Formula & Symmetry & Case & Theory & Remark & Effective mass of electrons [m0] \\
\hline
KNaH2O2 & Pm & - & PBEsol+D3(BJ) & - & 0.47 \\
Cu$_2$ScGaO$_4$ & P$\bar{3}$m1 & 1:1 superlattice & DFT-PBEsol & - & 0.46 \\
ScTaO4 & Cmmm & - & DFT-PBE & doubtful & 0.87 \\
2H-WSe$_2$ & - & - & DFT-r2SCAN & - & 0.45 \\
ordered ZnTe$_{0.25}$Se$_{0.25}$S$_{0.5}$ & Pm & 2:2 superlattice & GLLB-SC & - & 0.16 \\
CsLuSeS & P2/m & 1:1 superlattice & DFT-PBEsol & doubtful & 0.41 \\
SiGeS4 & Pbcm & 2 + 2 superlattice & PBE+D3(BJ) & - & 0.82 \\
ZrPtGe & F$\bar{4}$3m & - & DFT-PBEsol & - & 1.10 \\
Al3PSbAs & Pmm2 & 1 + 1 superlattice & DFT-PBEsol & - & 0.24 \\
Al2InGaP2As2 & P3m1 & 3 + 3 superlattice & DFT (LDA) & - & 0.10 \\
AlPS2Se2 & P-4 & - & DFT (LDA) & - & 0.76 \\
ordered GeSe$_{0.5}$S$_{0.5}$ & Pmc2$_1$ & - & DFT (LDA) & - & 0.24 \\
NaTaO$_3$ & Amm2 & - & DFT-r2SCAN & - & 0.44 \\
HfGeSi$_4$C$_6$ & P3m1 & 1:1 superlattice & GFN1-xTB (tight binding) & - & 3.85 \\
HfSn$_3$S$_8$ & Cm & - & PBE+D3(BJ) & doubtful: the gap is so narrow that the bands may be inverted & 0.50 \\
Al4SbAs3 & P3m1 & - & PW91 & - & 0.14 \\
ordered CaTe$_{0.5}$Se$_{0.5}$ & P4/mmm & 1:1 superlattice & DFT-PBE & doubtful & 0.33 \\
ordered Na$_{0.5}$Li$_{0.5}$AsSe$_2$ & Cm & 2:2 superlattice & MS2 & doubtful & 0.15 \\
ordered Mg$_{0.25}$Cd$_{0.25}$Zn$_{0.5}$Te & P3m1 & 1:1 superlattice & PBE+U & - & 0.12 \\
HfSnGeSiO$_8$ & I$\bar{4}$ & 1:1 superlattice & AM05 & - & 0.35 \\
Cs$_2$PtC$_2$ & P$\bar{3}$m1 & - & DFT-PBE & doubtful & 0.35 \\
rock-salt SrS & Fm$\bar{3}$m & - & r2SCAN+D3(BJ) & - & 0.42 \\
AgYTe2 & I-42d & - & DFT-PBE & - & 0.67 \\
CsSnClI$_2$ & P4/mmm & - & MS2 & - & 0.07 \\